- P42/nmc tetragonal Hf0.5Zr0.5O2, Cd on 9.38% of cation sites, compensating O vacancies on 4.69% of O sites, unstressed, disorder represented by a single Zr15Hf14Cd3O61 quasirandom cell: HSE06 on r²SCAN+rVV10 geometries (remark: not checked against measurements; the tetragonal cell is distorted, and is tetragonal only on average) computed band gap E_g (counting any defect levels) 4.87 eV
- D022 Al3Nb(112) / 7.3 Cl atoms per nm² / D022 Al3Nb(112) junction, listed from the bottom up, close-packed rows parallel, the two leads twinned: RPBE (remark: the same calculation in r2SCAN missed its lab check; an idealized interface; a small or negative work is unsure) work of separation W_sep at the weakest plane 0.04 J/m2
- gaseous MoF4Cl2, name: dichlorotetrafluoromolybdenum: binary-encounter-Bethe (BEB) theory on Hartree-Fock orbitals with an ωB97M-V threshold (remark: not checked against measurements; Hartree-Fock's electronic state may differ from DFT's) electron-impact ionization rate constant (Maxwellian EEDF, T_e = 2 eV) 8.3e-17 m³/s, electron-impact ionization rate constant (Maxwellian EEDF, T_e = 3 eV) 1e-15 m³/s, electron-impact ionization rate constant (Maxwellian EEDF, T_e = 5 eV) 9.1e-15 m³/s, electron-impact ionization rate constant (Maxwellian EEDF, T_e = 10 eV) 6.2e-14 m³/s
- Al2O3 on SiO2 (both amorphous), O atom (bonded to 1 Si at 1.61 Å and 1 Al at 1.72 Å with an angle of 124°; 0.2 Å into the amorphous SiO2 from the interface) in a stack: PBEsol ΔSCF on HSE06 geometries (remark: atoms' shifts narrowly missed their lab check; one small model of the interface; includes this model's interface dipole) E_B − ⟨E_B⟩ for O 1s (average taken inside the amorphous Al2O3) 0.07 eV, initial-state contribution to the O 1s core-level shift relative to the mean line inside the amorphous Al2O3 -0.21 eV, O 1s binding-energy shift due to final-state effects (reference: average line inside the amorphous Al2O3 film) 0.28 eV
- a-SiO2 slab with 4.1 surface OH per nm², reaction [C2H3O2]* + Ru(C6H6)(chd) → [C2H3O2]Ru(C6H6)* + chd (Ru(C6H6)(chd) = (benzene)(1,3-cyclohexadiene)ruthenium) at a full inhibitor layer of acetic acid (bound by AcOH + OH* → C2H3O2* + H2O; 3.4 per nm²), surface cell area 1.45 nm², p = 10 Pa: transition-state theory on r²SCAN+rVV10 (remark: not checked against measurements; from a constrained structure, not a true saddle; one patch of a glass that a learned potential made; the products lie above the transition state; the slab has a lower form; with estimated vibrations) log10(ν / s⁻¹) of the reaction out of the adsorbed state at 250 °C 12.5, log10 of the forward rate constant from the adsorbed state (s⁻¹) at 250 °C -16.7
- InAs (F-43m, No. 216), perfect screw dislocation, Burgers vector 1/2⟨110⟩, line along ⟨110⟩, core structure: shuffle set, in the middle of a six-membered ring, dipole array with cores 21 Å apart: LAK on r²SCAN geometries (remark: not checked against measurements; the cell has little or no gap, so it may not be converged) dislocation line energy (core + elastic) 0.652 eV/Å
- Cu at the hcp Ru Σ13 (31-40)[0001] symmetric tilt boundary, Γ = 1/0.83 atoms/nm²: r²SCAN (remark: not checked against measurements; the host has moments that may be an artifact) segregation energy to the free surface, referenced to a substitutional solute in bulk Ru, without solute migration to another surface site after cleavage (negative favours segregation) -1.34 eV
- ZrN (Fm-3m), F trapped at a vacancy of N, F next to 6 Zr: PBEsol on rescaled r²SCAN geometries (remark: not checked against measurements) E_b of interstitial F to the vacancy (no ZPE, E_b > 0 for attraction) 3.25 eV, E_b(F–vacancy) for interstitial F (positive = bound, incl. r²SCAN ZPE) 3.31 eV
- O vacancy with one H inside, in amorphous InZnO (cation ratio In:Zn = 1:2), E_F = CBM, chemical-potential references ½O2, ½H2: HSE06 (relaxed in HSE06) (remark: a learned potential made the glass; not checked against measurements) root-mean-square deviation of the formation energy from its site average, charge +1 0.27 eV
- Cu (Fm-3m), Fe on Cu's site at the 1/2⟨110⟩ edge dislocation, Burgers vector 1/2⟨110⟩, line along ⟨112⟩, glide plane (111), one defect per 8.7 Å of line: GGA-PBEsol Fe nearest-neighbour distance in bulk 2.52 angstrom, Löwdin partial charge of Fe in bulk material 0.14 e, m_Hirshfeld(Fe) in the bulk 2.57 Bohr magnetons
- gas-phase dissociation InMe3(CO) → InMe2(CO) + CH3: r²SCAN-D4//ωB97X-D3(BJ) (remark: not checked against measurements) bond dissociation energy D_0 2.45 eV
- gas-phase DEA channel Si(NH2)2 + e⁻ → Si(NH2) + NH2⁻: CCSD(T)//ωB97X-D3(BJ) (remark: not checked against measurements) 0 K thermochemical threshold energy 3.53 eV